* AgInV2O6 (P4/mmm, #123): PBE density of states within about 0.2 eV of the Fermi level 0.366 states/eV per atom, spin polarisation near the Fermi level -2.62 %